DFT results

BeRh2V (Fm-3m) by GGA-PBEsol => net magnetization 0.00 μB/atom